Mo(110) with one threefold-site O atom per two top-layer Mo atoms (2×1 periodicity), C atom (bonded to H and 2 C; one of 4 alike) of intact adsorbed benzotriazole, surface concentration Γ = 0.89 nm⁻² by RPBE ΔSCF on r2SCAN+rVV10 geometries (remark: not checked against measurements) => core-level C 1s binding-energy shift (relative to C bonded to H and 2 C in gaseous benzotriazole, 1.38 and 1.40 Å from its heavy neighbours, after adding the adsorbate-free surface's work function) -1.34 eV
Ru(0001) slab with H adatoms in threefold fcc sites at full monolayer coverage, C atom (in C7H20NSi, which has no bond to the surface; bonded to 2 H, C and N; one of 2 alike) of reacted SiMe3(NEt2) (turned into C7H20NSi (with H from the slab, with no bond to the surface)), surface concentration Γ = 0.99 nm⁻² by RPBE ΔSCF on r2SCAN+rVV10 geometries (remark: not checked against measurements; other products may be lower; the hole is probably overscreened in this small cell) => core-level C 1s binding-energy shift (relative to C bonded to 2 H, N and C in gaseous SiMe3(NEt2), after adding the adsorbate-free surface's work function) 0.76 eV
dehydrated a-SiO₂ surface carrying free OH groups (1.4 per nm²) alongside strained, exposed Si atoms, C atom (in C2F3O2; bonded to 3 F and C) of reacted CF3COOH (split into C2F3O2 (on Si) and H (on O)), surface concentration Γ = 0.69 nm⁻² by r2SCAN ΔSCF on r2SCAN+rVV10 geometries (remark: not checked against measurements; one small patch, and a learned potential made the glass; the surface is metastable, as it has a lower form; other products may be lower) => C 1s binding energy shift relative to C bonded to 3 F and C in gas-phase CF₃COOH -0.52 eV, initial-state C 1s binding energy shift with respect to C bound to 3 F and another C in gaseous CF₃COOH 0.15 eV, C 1s BE shift due to final-state effects (ref. C bound to 3 F and C in CF₃COOH vapour) -0.67 eV
beta-Ga2O3 (C2/m), C on O's site next to Ge on Ga's site, charge +1, on the O site with 3 Ga at 1.84 to 1.94 Å and the Ga site with 4 O at 1.84 to 1.87 Å, atom: C with 1 O at 1.58 Å, 1 Ge at 1.91 Å and 2 Ga at 1.96 to 2.00 Å, part of the defect by r2SCAN ΔSCF (remark: such values missed their lab check; less sure, as charge may have moved towards the hole) => C 1s binding energy minus that of interstitial carbon in charge state +4 -7.29 eV, final-state contribution to the C 1s core-level shift relative to interstitial C in charge state +4 -0.91 eV
OH-terminated m-HfO₂(1̄11) (terminal OH: 2.3 nm⁻², bridging OH: 2.3 nm⁻²), C atom (in C5HF6O2; bonded to H and 2 C) of reacted hexafluoroacetylacetone (enol) (split into C5HF6O2 (on Hf) and H (on O)), surface concentration Γ = 0.76 nm⁻² by r2SCAN ΔSCF on r2SCAN+rVV10 geometries (remark: not checked against measurements; other products may be lower) => C 1s binding energy shift vs. C bound to H and 2 C in gaseous hexafluoroacetylacetone -1.67 eV, initial-state part of the C 1s shift (relative to C bonded to H and 2 C in gaseous Hhfac) -0.41 eV, final-state (screening) part of the C 1s shift (relative to C bonded to H and 2 C in gaseous Hhfac) -1.26 eV
Ir(111) slab with a p(2×2) array of O adatoms in threefold fcc positions (¼ monolayer), C atom (in C10H28N5Ta; bonded to 3 H and N; one of 9 alike) of reacted Ta(NMe2)5 (split into C10H28N5Ta (on Ir and O) and 2 × H (on Ir)), surface concentration Γ = 0.98 nm⁻² by PBEsol ΔSCF on r2SCAN+rVV10 geometries (remark: not checked against measurements; other products may be lower) => C 1s photoemission binding-energy shift ΔEb from the C site bonded to 3 H and N in the gas-phase PDMAT precursor, corrected by adding the surface's pre-adsorption work function 0.71 eV
bare Rh(111), C atom (bonded to 3 H and Si; C-Si 1.87 Å; one of 3 alike) of intact adsorbed SiMe4, coverage 1.01 per nm² by PBEsol ΔSCF on r2SCAN+rVV10 geometries (remark: not checked against measurements; the hole is probably overscreened in this small cell; a charge-transfer final state, so the main line may lie higher) => core-level C 1s binding-energy shift (relative to C bonded to 3 H and Si in gaseous SiMe4, after adding the adsorbate-free surface's work function) -0.15 eV
SiO₂-covered 4H-SiC(11̄00), C atom (bonded to 3 Si at 1.78 to 1.79 Å; 0.0 Å from the defect's centre; 0.2 Å into the 4H-SiC from the interface) at a C dangling bond (backed by three Si) (charge -1; 0.2 Å into the 4H-SiC from the interface) in a stack by PBEsol ΔSCF on HSE06 geometries (remark: atoms' shifts narrowly missed their lab check; one small model of the interface) => C 1s binding energy shift with respect to the average in the interior of defect-free 4H-SiC -2.12 eV, C 1s core-level shift in the initial-state approximation, relative to the average for atoms inside the 4H-SiC in the absence of the defect -2.12 eV, final-state shift ΔE_final(C 1s) vs. the mean line inside defect-free 4H-SiC 0.00 eV